Calculated properties

Within PBE, Ba₂Cl₂O (space group Cmmm) is found to have a computed smallest direct gap of 3.135 eV.
Ge₃Si (space group P3m1) was studied in AM05, where its computed smallest direct gap equals 0.227 eV.
Within HSE06@PBE, BeHgTe₄Zn₂ (space group C2) (+0.8% biaxial strain in the (001) plane) is found to have a computed smallest direct gap of 1.739 eV.
Within GW (G0W0 from PBE), Mo₂SSe₃ (space group P3m1) (+4.5% shear strain between [1-100] and [11-20]) is found to have a computed smallest direct gap of 1.601 eV.
Within GW (G0W0 from PBE), rock-salt OZn (space group Fm3̄m) is found to have a computed smallest direct gap of 2.933 eV. As measured, OZn (wurtzite, P63mc) has a band gap of 3.37 eV (bulk).
ZnHgSSe (space group P3m1) (at 1.5 GPa) was studied in GW (G0W0 from PBE), where its computed smallest direct gap equals 0.865 eV.
HfSSe (space group P3m1) (+3% biaxial strain in the (0001) plane) was studied in LDA, where its computed smallest direct gap equals 1.294 eV.
Within B3LYP, Cs3BrI2 (space group I4/mmm) (-2.25% biaxial strain in the (001) plane, other dimensions held) is found to have a computed smallest direct gap of 5.423 eV.
HI₂K₃ (space group P4/mmm) (on the lattice of Rb3HI2) was studied in PBE+D3(BJ), where its computed smallest direct gap equals 3.474 eV.
Within HSE06, Pb2SnTiO6 (space group R3m) (+2% biaxial strain in the (0001) plane) is found to have a computed smallest direct gap of 3.869 eV.
NaAsF6 (space group R-3) was studied in HSE06@PBE, where its computed smallest direct gap equals 7.546 eV.
AsF₈Ta (space group Cmmm) (at 2 GPa) was studied in HSE06@PBE, where its computed smallest direct gap equals 4.407 eV.
Within PBE, HfO₈Ti₃ (space group C2/m) (+1.6% uniaxial strain along [001]) is found to have a computed smallest direct gap of 1.986 eV.
Within PBEsol, KBiF4 (space group Cmmm) (on the lattice of AgBiF4) is found to have a computed smallest direct gap of 3.745 eV.
Within B3LYP, Cd₂GeO₆Sn (space group R3) (at 16 GPa) is found to have a computed smallest direct gap of 3.392 eV.
Within HSE06@PBE, BaO₆PbSn₂ (space group P4/mmm) is found to have a computed smallest direct gap of 3.110 eV.
Within r²SCAN, SnGe2S3 (space group P3m1) (remark: doubtful: it relaxed to a cell whose proportions differ from the given one's by over 8%) is found to have a computed smallest direct gap of 0.623 eV.
AlNbO₆Sr₂ (space group P4/mmm) (-0.75% uniaxial strain along [100]) was studied in rev-vdW-DF2, where its computed smallest direct gap equals 1.105 eV.
Within GW (G0W0 from PBE), Mo₂S₃Te (space group P3m1) is found to have a computed smallest direct gap of 1.349 eV.
NNaSn (space group P6₃mc) (-1% uniaxial strain along [0001]) was studied in WC, where its computed smallest direct gap equals 1.386 eV.
Within HSE06, HfS₂Se₂Sn (space group P3m1) (-2.25% uniaxial strain along [11-20], other dimensions held) is found to have a computed smallest direct gap of 2.047 eV.
cubic CaO₃Zr (space group Pm3̄m) was studied in r²SCAN, where its computed smallest direct gap equals 4.222 eV.
Within HSE06@PBE, Ga₄Se₃Te (space group P3m1) (+0.8% biaxial strain in the (0001) plane) is found to have a computed smallest direct gap of 0.899 eV.
Within GLLB-SC, dolomite-type BaB2TiO6 (space group R-3) (+2% uniaxial strain along [0001]) is found to have a computed smallest direct gap of 4.943 eV.
A two-dimensional (2D) nanosheet of SSeZr (on the lattice of SnSSe) was studied in RPBE, where its computed smallest direct gap equals 0.877 eV.
Within WC, CsAu (space group Pm-3m) (on the lattice of RbAu) is found to have a computed smallest direct gap of 1.419 eV.
A sheet of HfSn2S5Se (-1.5% biaxial strain in its plane) was studied in HSE06@PBE, where its computed smallest direct gap equals 2.107 eV.
Within PBE0@PBE, a two-dimensional (2D) nanosheet of GaTe (-1% biaxial strain in its plane) is found to have a computed smallest direct gap of 2.740 eV.
Within HSE06@PBE, GaInP₂ (space group Pmn2₁) (-1% uniaxial strain along [100]) is found to have a computed smallest direct gap of 1.810 eV. In experiments on unstrained Ga0.5In0.5P (alloy, F-43m), the band gap is 1.9 eV (298 K, direct, random alloy (disordered Ga/In)).
Within PBE, Li₃O₄Sb (space group Pmn2₁) is found to have a computed smallest direct gap of 2.730 eV.
Within GW (G0W0 from LDA), rock-salt CaO (space group Fm-3m) (at 8 GPa) is found to have a computed smallest direct gap of 6.569 eV. Experimentally, CaO (NaCl type, Fm-3m) at ambient pressure has a smallest direct gap of 6.88 eV (single crystal, 2 K, direct gap at X point).
Within PBEsol, a two-dimensional (2D) nanosheet of In₂SSe is found to have a computed smallest direct gap of 2.146 eV.